Simulation summary

1. Re4Al11 (P-1): r2SCAN ratio of absorption cross-section to particle volume for a small sphere suspended in water at wavelengths of 400 to 700 nm 5.6 μm²/μm³, ratio of absorption cross-section to particle volume for a small sphere suspended in water at wavelengths of 700 to 1350 nm 1.5 μm²/μm³